With PET-MAD-S 1.6 (machine-learned potential), we obtain for GeTl₂S₄ (C2/m, monoclinic) an E_f of -0.2 eV/atom.

With optB86b-vdW, we obtain for hafnium zirconium vanadium nitride (Hf₂ZrVN₄) (Pmmm, orthorhombic) (remark: doubtful: it includes the strain energy of another functional's geometry) an E_f of -1.7 eV/atom.

With SevenNet-l3i5 (machine-learned potential), we obtain for cobalt silicide (Co₃Si₂) (R3̄m, rhombohedral) an E_f of -0.4 eV/atom.

With vdW-DF, we obtain for the Rh-Ru compound RhRu₇ (Fm3̄m, cubic) (remark: doubtful: it includes the strain energy of another functional's geometry) an E_f of 0.1 eV/atom.

With r²SCAN, we obtain for CuAl₂PSe₂ (I4̄m2, tetragonal) an E_f of -0.7 eV/atom.

With PBEsol, we obtain for ordered Sn₁.₅Si₁.₅C (P3m1, trigonal) an E_f of 0.2 eV/atom.

With optB88-vdW, we obtain for the Mg-Pd-Cd compound Mg₄Pd₃Cd (R3̄m, rhombohedral) an E_f of -0.6 eV/atom.

Calculations on Ta₄Os₂NiPdSn₄ (I4̄, tetragonal) with HSE06 yield an E_f of -0.3 eV/atom.

Calculations on Ag2CdSnSTe3 (Cm) (Cm order with 50% unlike pairs) with LAK (remark: doubtful: it includes the strain energy of another functional's geometry) yield an E_f of -0.3 eV/atom.

With vdW-DF3-opt1, we obtain for PtV₂S₂Se₄ (C2/m, monoclinic) (remark: doubtful: it includes the strain energy of another functional's geometry) an E_f of -0.7 eV/atom.

With BEEF-vdW, we obtain for the V-Mn-Co compound V₆MnCo (Pm3̄, cubic) an E_f of -0.1 eV/atom.

With optPBE-vdW, we obtain for In2SiSTe2 (P3m1) an E_f of -0.2 eV/atom.